TbPO4 (terbium orthophosphate) (I41/amd) by r2SCAN, Reuss's bound, as under hydrostatic pressure -> bulk modulus K 148 GPa